First-principles data

## AlIn3P2AsSb (Pm)
revTPSS results
In4P2AsSb–Al4P2AsSb mixing energy (Pm endmembers as reference): 17.68 meV/atom